DFT results

Calculations on Sc(Hf) in HfFe5 in F-43m (1 of 4 replaced) with r²SCAN yield a near-Fermi-level density of states (DOS, window half-width ≈ 0.4 eV) of 0.393 states/eV per atom, an electron spin polarization in an energy window around EF of -12.86 %, a net μ_spin per cell of 46.43 μB and a maximum local spin moment of 3.000 μB.
Calculations on S(Sn)^{0} in WTiSn2S8 in C2/m (supercell size: 24 atoms) with r²SCAN (remark: doubtful: the cell's symmetry or starting geometry may have kept it from a lower structure) yield a near-Fermi-level density of states (DOS, window half-width ≈ 0.4 eV) of 0.316 states/eV per atom.
With GGA-PBEsol, we obtain for a neutral Si vacancy (9-fold site) in Pt2NiSi4 in R-3m (28-atom cell) a near-Fermi-level density of states (DOS, window half-width ≈ 0.4 eV) of 0.358 states/eV per atom.
With r²SCAN, we obtain for V(Ag)^{0} in SrPdAg4 in F-43m (supercell size: 24 atoms) a near-Fermi-level density of states (DOS, window half-width ≈ 0.4 eV) of 0.293 states/eV per atom.
With LDA, we obtain for Ta substituting for Ca in CaRh3Sn2 in P6mm (1 in 6) a near-Fermi-level density of states (DOS, window half-width ≈ 0.4 eV) of 0.501 states/eV per atom.
Calculations on V(Au)^{0} (5-fold site) in Ba2Au3InGa4 in P-4m2 (supercell size: 30 atoms) with r2SCAN+SOC yield a near-Fermi-level density of states (DOS, window half-width ≈ 0.4 eV) of 0.473 states/eV per atom.
Calculations on Zn(Al) (site 5 of 5) in CoNiCu3Al5 in P4mm (1 of 20 replaced) with r2SCAN+rVV10 yield a near-Fermi-level density of states (DOS, window half-width ≈ 0.4 eV) of 0.213 states/eV per atom, an electron spin polarization in an energy window around EF of 7.90 %, a net μ_spin per cell of 2.442 μB and a maximum local spin moment of 0.832 μB.
Calculations on Hf(Sc) (site 1 of 4) in Sc9ZrIn2 in P4/mmm (1 of 18 replaced) with r²SCAN yield a near-Fermi-level density of states (DOS, window half-width ≈ 0.4 eV) of 1.280 states/eV per atom.
Calculations on Pd2B in Pnnm with r2SCAN+SOC yield a near-Fermi-level density of states (DOS, window half-width ≈ 0.4 eV) of 0.254 states/eV per atom.
With MS-PBEl, we obtain for ZrAgIn2 in P4/mmm a near-Fermi-level density of states (DOS, window half-width ≈ 0.4 eV) of 0.381 states/eV per atom.
With HSE, we obtain for Ge(Si) in Ir3Si in I4/mcm (doped with 25% germanium) a near-Fermi-level density of states (DOS, window half-width ≈ 0.4 eV) of 0.382 states/eV per atom.
With GGA-PBEsol, we obtain for He(i)^{0} in Ba8Bi5Se in I-4 (supercell size: 28 atoms) a near-Fermi-level density of states (DOS, window half-width ≈ 0.4 eV) of 0.621 states/eV per atom.